| formula | system | functional | remark | defect bond length d_H-Se from a single-k-point calculation in the 64-site supercell [Å] | defect bond length d_Li-H from a single-k-point calculation in the 64-site supercell [Å] |
|---|---|---|---|---|---|
| cubic ZnSe | (Li_{Zn} + H_{i}) complex, C3v-symmetric defect, net charge 0 | PBEsol at r2SCAN's lattice | the cell may be too small | 1.496 | 2.382 |